Computed values

* tetragonal InRhVO₆ (P4₂nm): r²SCAN net spin moment 0.11 μB/atom
* orthorhombic SrSc₂TiS₆ (P2₁2₁2₁): r²SCAN+rVV10 net spin moment 0.00 μB/atom